We ran r2SCAN+rVV10 on the reaction O(surface) + 2 HF(g) → 2 F(surface) + H2O(g) on F-modified m-HfO2(001) with 7.6 nm⁻² bridge-bonded F, after 2:1 F-for-O substitution of 2.8 O nm⁻² (periodic surface cell, 1.05 nm² in area) (remark: not checked against measurements; a rebuilt layer, which a real surface needn't reach; the starting surface has a lower form) and found that its coverage-averaged reaction energy, 0 → this coverage is -1.90 eV and its mean differential reaction energy over the coverage step from 1.9 per nm² to this coverage is -1.74 eV.
When a surface Y atom (bonded to 5 O, and to Cl of the adsorbate; 1.5 Å below the adsorbate-free surface's top heavy atom; one of 3 alike) beside reacted SiMe3Cl (split into C3H9Si (on O) and Cl (on Y)) on bixbyite-phase Y2O3(111) after hydroxylation, with 3.1 OH/nm² in bridging positions (adsorbed at an areal density of 0.52/nm²) is calculated with HSE06 ΔSCF on r2SCAN+rVV10 geometries (remark: its lab check passed, but had no case like this; its calibration, in a metal, may not carry over; other products may be lower; less sure for a transition metal in a compound), the Y 3d5/2 core ionization energy (relative to the vacuum level of the surface with no adsorbate, calibrated using one experimental peak) is 160.51 eV.
When the band of the wag of NH2 bonded to two Mo (one mode per cell) at the reacting site before the step NH2* → NH* + H* (earlier: NH2 is adsorbed alone) on clean Mo(110) (computational cell 1.1 nm² in area) is calculated with rev-vdW-DF2 (remark: such values missed their lab check in r2SCAN+rVV10), the ω_harm is 682 cm^-1.
When the gas-phase dissociative electron attachment e⁻ + Zr(NMe2)3(SMe) → Zr(NMe2)3 + SMe⁻ is calculated with B2GP-PLYP-D3(BJ)//ωB97X-D3(BJ) (remark: not checked against measurements), the reaction threshold energy from thermochemistry at 0 K is 2.22 eV.
When interstitial Cu in zinc-blende GaSb in F-43m (charge +1, no free-carrier scattering, 1e20 defects/cm³) is calculated with PBEsol (partly with r2SCAN force constants) + T-matrix and Boltzmann transport (remark: the same calculation in r2SCAN missed its lab check on dopants that give free carriers; the defect's scattering is probably a little low; the host's gap nearly or wholly closes in this functional), the thermal conductivity (lattice part, 200 K) is 26.8 W/m·K, the thermal conductivity (lattice part, 400 K) is 14.3 W/m·K and the thermal conductivity (lattice part, 600 K) is 9.41 W/m·K.
We ran HSE06 on r2SCAN geometries on an O atom (bonded to 1 In and 2 Ga; 2.80 Å from the defect) at an O vacancy with two H 4.0 and 5.8 Å away (charge +2; as one H on metal and a hydroxyl; the missing O was bonded to 3 Ga; the metals nearest to the vacant site are Ga at 2.1 Å, Ga at 2.2 Å, Ga at 2.6 Å, Ga at 2.8 Å and Ga at 3.0 Å) in amorphous In-Ga-O with In:Ga = 1:5 (remark: such values missed their lab check; a learned potential made the glass; includes a lasting rearrangement of the glass) and found that its ¹⁷O quadrupolar coupling constant C_Q is 6.18 MHz.
We ran r2SCAN+rVV10 on the band of the O-H stretch of OH bonded to Hf and two Zr (one mode per cell) at the reacting site before the step O-H* + O-HfCl3* → (O)2HfCl2* + HCl (earlier: HfCl4 binds at O-H and loses Cl as HCl) on (-111) facet of monoclinic ZrO2 hydroxylated to 4.5 bridging OH sites per nm² (computational cell 1.3 nm² in area) and found that its mean bond length ⟨r⟩ of the stretching bonds is 0.967 angstrom and its axial component of the bond's Cartesian interatomic force constant is 47.0 eV/Å².
We ran r2SCAN+rVV10//rev-vdW-DF2 on Si2H6 on Si-terminated NbSi2(10-12) with 9.1 Cl atoms per nm² preadsorbed (slab area 1.53 × 10⁻¹⁴ cm² per cell) (remark: the layer has a lower arrangement that the search missed; the search may have missed a lower arrangement of the layer; may include a further rebuilding of the surface; a rough estimate, and no saddle) and found that its molecular penetration barrier of the covering layer, gas-phase reference is 1.89 eV.